Simulation summary

crystal  symmetry  functional  real part of the relative permittivity at 633 nm  imaginary relative permittivity (2nk) at 633 nm
NbV8Mo3  P3m1  r2SCAN  6.8  38
TaNbCrRu  F-43m  r2SCAN  -3.3  50